## gas-phase dissociative ionization e⁻ + Rh(iPr-amd)(CO)2 → Rh(CO)2 + iPr-amd⁺ (rearranged) + 2 e⁻, iPr-amd: N,N'-diisopropylacetamidinato
PBE0-D3(BJ)//ωB97X-D3(BJ) results
remark: not checked against measurements
thermochemical threshold E$_{th}$(0 K): 9.47 eV

## amorphous InGaZnO4 (cooled at 270 K/ps), O atom (neighbours Ga at 1.84 Å (which has 4 O), In at 2.07 Å (5 O), In at 2.17 Å (5 O)), defect-free, quenched sample 1
LAK ΔSCF on r2SCAN geometries results
remark: not checked against measurements; a learned potential made the glass
O 1s BE shift vs. mean O BE of the defect-free film: -0.09 eV

## nickel monoaluminide in Pm$\bar{3}$m, no. 221, under (112)[$\bar{1}$$\bar{1}$1] shear, all other stress components relaxed
RPBE results
true stress in shear at 42% strain: 7.25 GPa
true stress in shear at 45.5% strain: 7.17 GPa

## SiH$_{3}$F* dissociation to SiH$_{3}$* + F* on Si-terminated RhSi(011), a MnP-type structure indexed with b < a < c
harmonic transition-state theory on optB88-vdW//rev-vdW-DF2 results
remark: the same calculation in rev-vdW-DF2 missed its lab check on barriers; only an estimate, as no saddle converged
log10(k$_{1}$/s⁻¹), forward step, T = 200 °C: 11.6
log10(k$_{1}$/s⁻¹), forward step, T = 300 °C: 11.9
log10(k$_{1}$/s⁻¹), forward step, T = 400 °C: 12.1
log10 of the reverse rate coefficient in s⁻¹ per surface site at 300 °C, for unit coverages of the reacting species: 3.1
log10 of the probability of reaction per surface impingement from the gas at 300 °C: -0.2

## alpha-quartz silicon dioxide, missing Si atom next to interstitial H, charge +1, spin 1, about C1 symmetry, nucleus: Si with 4 O at 1.57 to 1.80 Å, part of the defect, 3.48 Å from the atom with the most spin
DD-PBE0 on HSE06 geometries results
remark: the isotropic part lacks core polarization
²⁹Si a$_{iso}$: 0.07 MHz
²⁹Si anisotropic HFCC A$_{aniso}$ (A∥ = A$_{iso}$ + 2A_aniso): -0.44 MHz

## zinc-blende ZnS(110), with one H2S for each top Zn, a third of them split into SH and H, Hf atom (in C6H18HfN3; bonded to 3 N, and to 2 S of the surface) of the adsorbed product of the step S-H* + Hf(NMe2)4 → S-Hf(NMe2)3* + HNMe2, adsorbed at a surface density of 0.82 × 10¹⁴ per cm²
PBEsol ΔSCF on r2SCAN+rVV10 geometries results
remark: its lab check passed, but had no case like this; the surface is metastable, as it has a lower form; its calibration, in a metal, may not carry over; the product may have lower forms; less sure for a transition metal in a compound
Hf 4f7/2 core-electron binding energy (CEBE) from the adsorbate-free substrate's vacuum level on a scale anchored to one measured line: 19.72 eV

## the aqueous cleavage of the Zr-O bond of Zr(OH)3-OZr(OH)3 (a cluster model of ZrO2) by water, 3 further explicit waters, in pure water, hydrolysis
PBE0-D3(BJ)/SMD//B3LYP-D4 results
remark: this method missed its lab check; the metal has fewer neighbors than in many solids, so may react far more easily than its film; the metal may hold too few waters; ωB97M-V's barriers on metals are below measured ones; forms with a further bridge, which can be much lower, were left out
Gibbs energy of activation at 25 °C taken as the largest increase from the reactants or any preceding minimum: 43.8 kJ mol⁻¹
log10 of the Eyring rate constant per bond (s⁻¹) in pure water at 25 °C: 5.1

## a-Si$_{3}$N$_{4}$ surface at coverages of 4.3 nm⁻² for NH$_{2}$ and 4.3 nm⁻² for NH, etch step (*N)3SiF + HF(g) → (*N)2SiF2 + *NH (HF breaking the Si-N back bond), Si center, neighbors before reaction F (1.61 Å), N (1.74 Å), N (1.74 Å) and N (1.75 Å), scission of the 1.75 Å bond, 1.16 nm² cell
r2SCAN+rVV10 results
remark: not checked against measurements; one patch of a glass that a learned potential made; one site of one small amorphous model; the surface is metastable, as it has a lower form
initial-state adsorption energy E$_{ad}$ (negative for binding): -0.68 eV
energy of reaction from isolated reactants to product at the most favorable site sampled: -1.25 eV

## cubic zinc(II) selenide, Cr dopant on a Zn site
DD-RSH-CAM results
remark: less sure for a partly filled d or f shell; this method missed its lab check
donor level (+/0) above E$_{v}$: 0.41 eV
donor level (+/0) below E$_{c}$: 2.67 eV
acceptor level (0/-) above E$_{v}$: 2.78 eV
acceptor level (0/-) below E$_{c}$: 0.30 eV
lab value: ZnSe (F-43m): defect level above the valence band 0.44 eV (for Cr, single donor (0/+)), defect level above the valence band 0.46 eV (for Cr, donor (0/+), substitutional on cation site), defect level above the valence band 2.26 eV (for Cr, acceptor (-/0), substitutional on cation site)

## Si$_{0.5}$Ge$_{0.5}$(100)-(2×1), with one F on each dimer atom, etch step (*Ge)2(*GeF)SiF + HF(g) → (*Ge)2SiF2 + *GeHF (HF breaking the Si-Ge dimer bond), one Si at the site coordinated before the step to F at 1.59 Å and Ge at 2.38, 2.39 and 2.46 Å, 1.22 nm² simulation cell
RPBE//r2SCAN+rVV10 results
remark: not checked against measurements; one random arrangement of the alloy
binding energy of the reactant on the surface before reaction (negative if bound): 0.00 eV
ΔE from the separated reactants to the product: -0.92 eV

## gas-phase reaction ZrCl$_{4}$ + N$_{2}$H$_{4}$ → Zr(NH$_{2}$NH)Cl$_{3}$ + HCl
transition-state theory with Eckart tunneling on PBE0-D3(BJ)//ωB97X-D3(BJ) results
remark: the same calculation in ωB97M-V missed its lab check on rates
log10(k$_{∞}$/cm³ molecule⁻¹ s⁻¹) at 100 °C: -16.2
log10(k$_{∞}$/cm³ molecule⁻¹ s⁻¹) at 200 °C: -15.6
log10(k$_{∞}$/cm³ molecule⁻¹ s⁻¹) at 300 °C: -15.1
log10(k$_{∞}$/cm³ molecule⁻¹ s⁻¹) at 400 °C: -14.7

## rock salt-type Ga$_{0.75}$Sc$_{0.25}$N:Al (16.7% of cations), fully relaxed, single Ga$_{28}$Sc$_{12}$Al$_{8}$N$_{48}$ SQS
r2SCAN+rVV10 results
cell volume normalized per cation site: 19.38 Å^3

## gaseous HfCl3(NMe2), name: trichloro(dimethylamido)hafnium
ωB97M-V//ωB97X-D3(BJ) results
remark: not checked against measurements
vertical ionisation energy (VIE): 9.14 eV
adiabatic ionisation energy: 8.55 eV
EA_adiab: 0.60 eV
first VDE of the corresponding monoanion: 1.65 eV

## lithium- and zirconium-codoped wurtzite GaN, with 2.08% and 4.17% of cation sites occupied, respectively, cell and ions relaxed to zero stress, one Ga$_{45}$Zr$_{2}$LiN$_{48}$ SQS cell, single ferroelectric domain
r2SCAN+rVV10 results
remark: this method missed its lab check
piezoelectric charge constant d33: 3.7 pm/V
piezoelectric charge constant d31: -1.8 pm/V
piezoelectric charge constant d15: -3.4 pm/V
d$_{33}$,f of a substrate-clamped film along the c axis: 2.66 pm/V

## OH-terminated a-MoO$_{3}$ (4.1 OH/nm²) as a model for molybdenum native oxide, reaction O-[C6H11]* + MoO2Cl2 → O-MoO2Cl* + [C6H11]Cl at a full inhibitor layer of 3-hexyne (bound by hexyne + H* → C6H11*; 2.7 per nm²), less one molecule per cell,, in-plane cell area 1.46 nm²
HSE06-D3(BJ)//r2SCAN+rVV10 results
remark: not checked against measurements; one patch of a glass that a learned potential made
final-state energy with products adsorbed, relative to reactants at infinite separation: -0.33 eV
net reaction energy with reactants and products at infinite separation: 0.13 eV

## the gas-phase ion-pair formation e⁻ + VO(NH2)2 → V(NH2)2⁺ + O⁻ + e⁻
ωB97M-V//ωB97X-D3(BJ) results
remark: not checked against measurements; unsure, as CCSD(T) disagrees
thermochemical threshold E$_{th}$(0 K): 11.88 eV

## two-atom system of uncharged N and Au in free space, for the lowest-energy unrestricted determinant found
scalar-relativistic r2SCAN results
net number of unpaired electrons at 0.5 Å: 2
net number of unpaired electrons at 0.6 Å: 2
net number of unpaired electrons at 0.7 Å: 2
net number of unpaired electrons at 0.8 Å: 2
net number of unpaired electrons at 0.9 Å: 2
net number of unpaired electrons at 1 Å: 2

## gaseous BOF, name: fluorooxoboron
PBE0-D3(BJ)//ωB97X-D3(BJ) results
remark: not checked against measurements
vertical ionisation energy (VIE): 13.36 eV
adiabatic ionisation energy: 12.89 eV

## N$_{2}$H$_{4}$* → NH$_{2}$NH* + H* on Ru(0001) already carrying 11.8 × 10¹⁴ O adatoms/cm², slab cell with a surface area of 1.02 nm²
harmonic transition-state theory on optB88-vdW//rev-vdW-DF2 results
remark: the same calculation in rev-vdW-DF2 missed its lab check on clean surfaces' barriers
log10(k$_{1}$/s⁻¹), forward step, T = 200 °C: -1.2
log10(k$_{1}$/s⁻¹), forward step, T = 300 °C: 1.4
log10(k$_{1}$/s⁻¹), forward step, T = 400 °C: 3.2
log10 of the reverse rate coefficient in s⁻¹ per surface site at 300 °C, for unit coverages of the reacting species: 3.4

## SiO$_{2}$ film on the Si(110) substrate, Si atom (bonded to 4 Si at 2.35 to 2.44 Å; 1.4 Å from the defect's centre; 0.8 Å into the Si from the interface) at an O vacancy (charge 0; 0.2 Å into the amorphous SiO2 from the interface) in a stack
HSE06 results
remark: one small model of the interface
Si IAO charge (ground state): -0.19 e

## Ag at the Σ5 (001) twist grain boundary in fcc Cu, one solute atom per 0.64 nm²
r2SCAN results
remark: only its sign was checked against measurements
Rice-Wang change in work of separation per solute atom, solute at its most stable site on either fracture surface (negative if embrittling): -0.22 eV
Δ(2γ_int), solute at its most stable site on either fracture surface: -0.06 J/m2

## gas-phase reaction InMe(NH2)2 → InMe(NH2) + NH2
PBE0-D3(BJ) results
remark: not checked against measurements
bond-breaking enthalpy at 298 K: 297.0 kJ mol⁻¹
entropy change of the reaction at 298 K and 1 bar: 166 J/(mol K)

## InFCl⁻ + H dissociation channel of electron attachment to an isolated InHFCl molecule
B2GP-PLYP-D3(BJ)//ωB97X-D3(BJ) results
remark: not checked against measurements
thermochemical threshold E$_{th}$(0 K): -0.51 eV

## SiCl(PH$_{3}$)⁻ + Cl dissociation channel of electron attachment to an isolated SiCl$_{2}$(PH$_{3}$) molecule
r2SCAN-D4//ωB97X-D3(BJ) results
remark: not checked against measurements; a ground state's spin is unsure
thermochemical threshold E$_{th}$(0 K): 3.21 eV